First-principles data

| Formula | Space group | Method | Result | measured |
|---|---|---|---|---|
| FrCrF6 | C2/m | r²SCAN+U | volume magnetization μ_0M 0.079 T | - |
| bismuth thiobromide | Pnma | r²SCAN+rVV10 | electron effective mass m* 0.62 mₑ | - |
| CuAlCOCl4 | P-1 | r²SCAN+rVV10 | electron effective mass at 19° from the normal to the bc plane 14 mₑ; electron effective mass along an axis tilted 5 degrees from [01−1] 18 mₑ; electron effective mass along an axis tilted 20 degrees from [111] 24 mₑ | - |
| Sc2Pt3Si5 | Cmc21 | DFT (r2SCAN) | mean Bader atomic volume of scandium 10.5 Å³; mean Bader atomic volume of platinum 23.5 Å³; mean Bader atomic volume of silicon 13.2 Å³ | - |
| CaBi2RuO6 | C2 | r²SCAN shifted to the HSE06 gap | calculated excess of the optical onset over the energy gap 0.05 eV; lowest photon energy with direct absorption coefficient α_dir ≥ 10 μm⁻¹ 2.49 eV; coefficient of direct absorption for 589 nm light 2.4 per μm; theoretical maximum power conversion efficiency of a 0.5 μm thick solar cell from direct absorption 25.2 % | - |
| Ba6Co7F26 | Cm | r²SCAN+U | onset of opposite-spin states below the top of the valence band 0.05 eV; fully spin-polarised energy range at the bottom of the conduction band 0.28 eV | - |
| Rb3PbPu3Se8 | R-3m | r²SCAN+rVV10 | number of 4p electrons per rubidium atom in filled states 6.0; band center ε_4p − E_F of occupied Rb states -11.20 eV; number of 6s electrons per lead atom in filled states 1.9; band center ε_6s − E_F of occupied Pb states -6.72 eV; number of 6p electrons per lead atom in filled states 1.6; number of 6d electrons per plutonium atom in filled states 2.2 | - |
| La8P3NSe4 | R-3m | r²SCAN+rVV10 | NN La–N separation 2.77 Å; NN La–P separation 2.93 Å; NN La–Se separation 3.05 Å | - |
| TiRuRhIn | F-43m | DFT (r2SCAN) | heat of formation -0.67 eV atom⁻¹ | - |
| Cs3AcNp2O9 | P-3m1 | DFT (r2SCAN) | cell volume per atom 17.9 Å3/atom | - |
| manganese bismuth telluride | C2/m | r²SCAN+rVV10 | shear elastic modulus 14.0 GPa; elastic modulus 36.6 GPa; Poisson ratio 0.30; calculated density 7.25 g/cm3; bulk modulus under hydrostatic loading 30.4 GPa; universal anisotropy factor A_U 2.9 | - |
| Cs2MgSe2 | Ibam | r²SCAN+rVV10 | shear elastic modulus 5.2 GPa; elastic modulus 14.4 GPa; Poisson ratio 0.39; calculated density 4.07 g/cm3; bulk modulus under hydrostatic loading 21.8 GPa; universal anisotropy factor A_U 14 | - |
| SrAu2InGa | P4/nmm | DFT (r2SCAN) | NN Au–Ga separation 2.62 Å; NN Au–In separation 2.73 Å; NN Sr–Ga separation 3.48 Å | - |
| Al11S16 | P-4m2 | DFT (r2SCAN) | width of the hyperbolic frequency range 0.00 eV; mean interband ε″ (800–2500 nm) 1.5 | - |
| Sr4CrMoO8 | C2/m | r²SCAN+U | Bader partial charge averaged over Sr sites 1.59 e; Bader partial charge averaged over Cr sites 1.88 e; Bader partial charge averaged over Mo sites 2.58 e; Bader partial charge averaged over O sites -1.35 e | - |
| PuMgBe2H8 | P-3 | DFT (r2SCAN) | magnetic moment 0.50 Bohr magnetons per atom | - |
| Th2ZrB6C3 | P6/mmm | DFT (r2SCAN) | number of 6d electrons per thorium atom in filled states 2.1; band center ε_6d − E_F of occupied Th states -4.47 eV; number of 5f electrons per thorium atom in filled states 0.7; band center ε_5f − E_F of occupied Th states -2.17 eV; number of 4d electrons per zirconium atom in filled states 2.8; band center ε_4d − E_F of occupied Zr states -3.15 eV | - |
| MgSc6Te8 | Fm-3m | r²SCAN+rVV10 | interband imaginary permittivity ε″ at 0.5 eV 4.5; interband imaginary permittivity ε″ at 0.75 eV 6.7; interband imaginary permittivity ε″ at 1 eV 5.9; interband imaginary permittivity ε″ at 1.25 eV 3.3; interband imaginary permittivity ε″ at 1.5 eV 1.8; interband imaginary permittivity ε″ at 2 eV 2.9 | - |
| Ba3ZnIrO6 | C2/c | DFT (r2SCAN) | onset of opposite-spin states below the top of the valence band 0.18 eV; fully spin-polarised energy range at the bottom of the conduction band 2.15 eV | - |
| CuIn5Se8 | P-42m | r²SCAN+rVV10 | shear elastic modulus 18.3 GPa; elastic modulus 47.0 GPa; Poisson ratio 0.29; calculated density 5.48 g/cm3; bulk modulus under hydrostatic loading 36.8 GPa; universal anisotropy factor A_U 1.2 | - |
| Mn(NH3)2F2 | C2/m | r²SCAN+U+rVV10 shifted to the HSE06 gap | lowest photon energy with direct absorption coefficient α_dir ≥ 1 μm⁻¹ 5.49 eV; calculated excess of the optical onset over the energy gap 1.11 eV; lowest photon energy with direct absorption coefficient α_dir ≥ 10 μm⁻¹ 7.94 eV; coefficient of direct absorption for 589 nm light 0.00 per μm; theoretical maximum power conversion efficiency of a 0.5 μm thick solar cell from direct absorption 0.0 % | - |
| Fr2PdF4 | P4/mmm | DFT (r2SCAN) | effective mass of conduction electrons within the a–b plane 3.9 mₑ; m_e* along c 18 mₑ | - |
| ZnGaSb2 | I-42d | r²SCAN+rVV10 | interband imaginary permittivity ε″ at 3 eV 6.5; interband imaginary permittivity ε″ at 5 eV 9.9 | - |
| Mg8IrSn2 | Immm | DFT (r2SCAN) | interband imaginary permittivity ε″ at 3 eV 18; interband imaginary permittivity ε″ at 5 eV 3.7 | - |
| Sc2Co2Si2C | C2/m | DFT (r2SCAN) | mean Bader atomic volume of scandium 10.5 Å³; mean Bader atomic volume of cobalt 13.2 Å³; mean Bader atomic volume of silicon 17.3 Å³; mean Bader atomic volume of carbon 12.2 Å³ | - |
| CuSO4 | P-1 | r²SCAN shifted to the HSE06 gap | refractive index n (λ → ∞) 1.72; optical permittivity ε_opt 2.96; refractive index at a wavelength of 589 nm 1.76; optical birefringence (λ → ∞) 0.146; birefringence value (Δn) at λ = 589 nm 0.178; ν_d 25 | CuSO4 (hydrocyanite): refractive index 1.733 (at 589 nm, single value) |
| Na2MoCl6 | R-3 | r²SCAN+U+rVV10 shifted to the HSE06 gap | calculated excess of the optical onset over the energy gap 0.23 eV; lowest photon energy with direct absorption coefficient α_dir ≥ 10 μm⁻¹ 2.62 eV; coefficient of direct absorption for 589 nm light 0.78 per μm; theoretical maximum power conversion efficiency of a 0.5 μm thick solar cell from direct absorption 22.2 % | - |
| Mg3Co2Si | Fd-3m | DFT (r2SCAN) | plasma frequency ω_p 1.81 eV; rms electron group velocity at E_F 1.98 ×10⁵ m/s; ρλ 31.6 ×10⁻¹⁶ Ω m² | - |
| C6H3CsN2O6 | P-1 | hybrid DFT (HSE06) | calculated band gap E_g 2.31 eV | - |
| Ca2CrVO6 | P21/c | r²SCAN+U | electron effective mass m* 1.20 mₑ | - |
| Sc6Zn23Ge | Fm-3m | DFT (r2SCAN) | mean Bader atomic volume of scandium 11.7 Å³; mean Bader atomic volume of zinc 16.1 Å³; mean Bader atomic volume of germanium 27.0 Å³ | - |
| triniobium germanide | P42/n | DFT (r2SCAN) | Fermi-level DOS projected onto Nb 4d orbitals (per eV per Nb atom) 0.69; Fermi-level DOS projected onto Ge 4s orbitals (per eV per Ge atom) 0.012; Fermi-level DOS projected onto Ge 4p orbitals (per eV per Ge atom) 0.10 | - |